First-principles data

| formula | symmetry | system | method | remark | result |
|---|---|---|---|---|---|
| CuAu-I ordered InGaAs2 | P-4m2 | Ag on Ga's site, an ordered alloy, in its lowest form at each charge | DD-r2SCAN | the spin is unsure; not checked against measurements | transition level above valence band (0/-1) 0.18 eV; pressure coefficient of the transition level's height above the valence band (0/-1) 5 meV/GPa; pressure coefficient of the transition level's depth below the conduction band (0/-1) 95 meV/GPa |
| Ga-Zn-O in the amorphous phase (Ga:Zn at. ratio 2:1) | - | Ga atom (bonded to 4 O; 3.21 Å from the defect) at an O vacancy with one H 3.6 Å away (charge -1; as H on metal; the missing O was bonded to 2 Ga and 1 Zn; the metals nearest to the vacant site are Ga at 1.5 Å, Ga at 1.6 Å, Zn at 2.1 Å, Ga at 3.2 Å and Ga at 3.2 Å) | r²SCAN | not checked against measurements; a learned potential made the glass; metals trap two of the electrons; includes a lasting rearrangement of the glass; without the cell's charged background, about 0.2 eV higher per unit of positive charge; with the core hole its sign may differ | initial-state Ga 1s binding-energy shift (relative to its element's mean in the defect-free film) -0.15 eV; initial-state Ga 1s binding-energy shift (relative to the same atom without the defect) -0.04 eV |